Task: estimate the r²SCAN result for tetragonal Sr4Ti3GeO12 in P4/m.
Answer: calculated band gap 2.34 eV

Task: estimate the r²SCAN result for a hexagonal Au2In3(10-10) slab in P6_3/mmc.
Answer: WF 4.04 eV

Q: What does r²SCAN give for tetragonal KMnZnAs2 in I-4m2?
A: The D_calc is 4.41 g/cm^3, the energy relative to competing phases is -4 meV/atom, the cohesive energy Ec is 2.80 eV/atom and the D(EF) is 0.25 per eV per atom.

Q: What does r²SCAN give for orthorhombic Nd3Mn4Sn4 in Immm (remark: 4f moments left out)?
A: The net magnetization is 0.00 Bohr magnetons per atom.